DFT results

Pt1 S4 Sn1, 2D sheet, biaxial strain ε∥ = +1.2%
functional: HSE06@PBE
ionization energy: 6.75 eV

Bi2 Ge1 S1 Te3, 2D sheet, uniaxially strained in-plane by +3%, normal to a shortest lattice vector
functional: HSE06
remark: doubtful: the k-points may have missed a band edge, or a crossing of bands
ionization energy: 5.70 eV

aluminum monosulfide, 2D sheet, lattice parameters set to AlSe values
functional: GGA-PBEsol
ionization energy: 5.35 eV

manganese(II) chloride, 2D sheet
functional: revPBE
remark: not the ground state
ionization energy: 6.42 eV

gallium telluride, 2D sheet, uniaxially strained in-plane by +3%, normal to a shortest lattice vector
functional: PBEsol+D3(BJ)
ionization energy: 5.19 eV

ZrPtS2Se2, sheet, +3.2% biaxial strain in its plane
functional: GGA-PBE
remark: doubtful
ionization energy: 6.05 eV

In2 S1 Se1, 2D sheet, biaxial strain ε∥ = +1.5%
functional: GGA-PBE
remark: doubtful
ionization energy: 6.18 eV

GeSSe, sheet, on the lattice of HfSSe
functional: r²SCAN
remark: doubtful
ionization energy: 6.96 eV

Ga1 In5 S6, 2D sheet, lattice parameters set to In₅GaSe₆ values
functional: GGA-PBE
remark: doubtful
ionization energy: 6.16 eV

Hf1 Pt1 Se2 Te2, 2D sheet, biaxial strain ε∥ = +1.5%
functional: rSCAN
remark: doubtful
ionization energy: 5.34 eV

Bi3 Sb1 Te6, 2D sheet, uniaxial Δa/a0 = +2% at fixed transverse dimensions, with a the shortest lattice vector
functional: r²SCAN
remark: doubtful
ionization energy: 5.55 eV

S1 Se5 Sn3, 2D sheet, biaxial strain ε∥ = +2%
functional: GGA-PBEsol
remark: doubtful
ionization energy: 6.14 eV